1. an O vacancy in amorphous In-Ga-Zn oxide (In:Ga:Zn = 3:1:1), mean over 3 sites with 3 In + 1 Ga around the O site: HSE06 (remark: a learned potential made the glass; probably too shallow; leaves out levels buried in the valence band; some of its traps are shallow in r2SCAN, and may ionise in a larger cell) Ed − EC (filled KS defect level), q = 0 -1.18 eV
2. H_i defect in amorphous In-Ga oxide, cation ratio In:Ga = 1:2, mean over sites: r2SCAN (remark: a learned potential made the glass; not checked against measurements; leaves out levels buried in the valence band, so may be too shallow; some of its traps are shallow in r2SCAN, and may ionise in a larger cell) filled Kohn-Sham defect level relative to the conduction band minimum (charge -1, as a hydroxyl beside two trapped electrons) -0.67 eV